Calculated properties

PBEsol predicts that a film, in (100) orientation, of MgYAl4 (about 9 Å thick ({11-20} on the underlying hexagonal axes), with Cd for the outermost Mg) has an average DOS within approximately ±0.2 eV of the Fermi level of 0.475 states/eV per atom.